Within DFT-r2SCAN, a neutral I monovacancy ($\mathrm{V_{I}}$) (3-fold site) in rhombohedral RbNa$_{2}$AcI$_{6}$ (R3) (30-site supercell) is found to have an average displacement of first-nearest-neighbor atoms away from the defect site of -0.365 Å and a displacement d$_{max}$ of the most displaced host atom of 1.762 Å.
Within DFT-r2SCAN, a neutral Pd-on-Al antisite in TiPd9Al2 (P4/mmm) (48-atom cell) is found to have an average displacement of first-nearest-neighbor atoms away from the defect site of 0.037 Å and a displacement d$_{max}$ of the most displaced host atom of 0.053 Å.
Within DFT-r2SCAN, a neutral Ca vacancy in BaCa3Pd (Pm-3m) (35-atom cell) is found to have an average displacement of first-nearest-neighbor atoms away from the defect site of -0.293 Å and a displacement d$_{max}$ of the most displaced host atom of 1.756 Å.
A neutral Se monovacancy ($\mathrm{V_{Se}}$) (site 1 of 3) in triclinic TiSn$_{3}$S$_{5}$Se$_{3}$ (P1) (24-site supercell) was studied in r²SCAN+D3(BJ), where its average displacement of first-nearest-neighbor atoms away from the defect site equals 0.126 Å and its displacement d$_{max}$ of the most displaced host atom equals 0.375 Å.
Within DFT-r2SCAN, a neutral Al monovacancy ($\mathrm{V_{Al}}$) (site 2 of 2) in orthorhombic In$_{3}$Al$_{3}$B$_{2}$N$_{8}$ (Cmm2) (32-site supercell) is found to have an average displacement of first-nearest-neighbor atoms away from the defect site of 0.256 Å and a displacement d$_{max}$ of the most displaced host atom of 0.307 Å.
A neutral Te monovacancy ($\mathrm{V_{Te}}$) (site 3 of 3) in trigonal In$_{8}$Te$_{3}$Se$_{4}$S (P3m1) (48-site supercell) was studied in r²SCAN+D3(BJ), where its average displacement of first-nearest-neighbor atoms away from the defect site equals -0.467 Å and its displacement d$_{max}$ of the most displaced host atom equals 0.482 Å.
A neutral Bi monovacancy ($\mathrm{V_{Bi}}$) (site 2 of 4) in tetragonal Ca$_{4}$Ag$_{3}$Bi$_{8}$ (P-4m2) (30-site supercell) was studied in DFT-PBEsol, where its average displacement of first-nearest-neighbor atoms away from the defect site equals -0.049 Å and its displacement d$_{max}$ of the most displaced host atom equals 0.781 Å.
A neutral Ga monovacancy ($\mathrm{V_{Ga}}$) (site 2 of 3) in triclinic Ga$_{3}$Al$_{3}$PAs$_{5}$ (P1) (24-site supercell) was studied in DFT-r2SCAN, where its average displacement of first-nearest-neighbor atoms away from the defect site equals -0.092 Å and its displacement d$_{max}$ of the most displaced host atom equals 0.124 Å.